LDA gives the Pd2SrSb (100) surface (Pnma, no. 62) (d_slab = 11.6 Å) (remark: doubtful: it includes the strain energy of another functional's geometry) a surface energy of 1.26 J m⁻².
HSE06 predicts that a (110) slab of NiRh2Cs2S4 (thickness ≈ 8 Å, indices referred to the ordered cell, Te substituted for the outermost S) has a net magnetization of 0.22 μ_B/atom.